Simulation summary

## C14H24N2NiO15P4 [C2/c]
mBEEF results
magnetic moment: 0.03 μB per atom